Simulation summary

Calculations on BaSrZr2O6 [Amm2] with DFT (PBEsol) yield a longest distance from Ba to its first shell of neighbours of 3.019 Å.
With DFT (PBEsol), we obtain for BaLaZnNbO6 [P1] (-1% uniaxial strain along [001]) a longest distance from Ba to its first shell of neighbours of 3.144 Å and a mean transverse strain of 0.352 %.
With DFT (r2SCAN), we obtain for Ba2In2O5 [Ima2] (-2% uniaxial strain along [010]) a longest distance from Ba to its first shell of neighbours of 2.894 Å and a mean transverse strain of 0.648 %.